formula & system & method & remark & e²Qq/h of ³³S [MHz] & site spin magnetisation (Voronoi-cell integration) [electrons] \\
\hline
Si & In$_{\mathrm{Si}}$-S$_{\mathrm{Si}}$ associate, charge 0, spin 1/2, about C3v symmetry, nucleus: S with 3 Si at 2.38 to 2.39 Å and 1 In at 2.69 Å, part of the defect, 2.38 Å from the atom with the most spin & r²SCAN on HSE06 geometries & probably depends on the cell's size & 16.0 & 0.039 \\